We ran HSE06 on an Ar interstitial defect (Ar(i)) in BiSbTe3 [P2/m, No. 10] (an ordered alloy) and found that its dNN(Ar–Te) at q = 0 is 3.18 Å.